| crystal | symmetry | system | method | remark | result |
|---|---|---|---|---|---|
| Nb2CN | P3m1 | W substituting for Nb (site 3 of 4), 6.25% W | DFT-r2SCAN | - | a-axis lattice constant 3.107 Å; lattice parameter c 10.66 Å; average of the 6 shortest interatomic distances from the doping site 2.222 Å; relative change in volume per atom -0.648 % |
| InBi (indium bismuthide) | P4/nmm | (101) surface plane, thickness t = 3.5 Å | DFT-r2SCAN | doubtful | work function 4.25 eV |
| YTiCu₂Pd₄ | Pmm2 | - | DFT-r2SCAN | - | E_form -0.54 eV/atom |
| NiAu₃ | P4/mmm | neutral point defect V_Au (13-fold site), 32-atom supercell, Au-rich conditions | DFT-r2SCAN | - | defect formation enthalpy ΔH_f 1.19 eV |
| Mg₃Pb₄S₇ | R3̄m | neutral point defect V_Mg (site 2 of 2), 42-atom simulation cell | DFT-HSE06 | - | theoretical widest band gap in the vicinity of the Fermi level 0.595 eV; theoretical energy gap between occupied and unoccupied states 0.000 eV |
| GaB₄P₅ | R3m | neutral point defect V_B (site 3 of 4), pure-element reservoirs, 40-atom supercell | DFT-PBEsol | - | defect formation enthalpy ΔH_f 3.11 eV |
| GaAl4N2P3 | I-4m2 | - | HISS | - | conduction-band effective mass 0.21 m₀ |
| Hg2Zn3Se4Te | Cm | Al substituting for Hg (site 2 of 2), 1 in 6 | DFT-PBEsol | - | theoretical energy gap between occupied and unoccupied states 0.000 eV |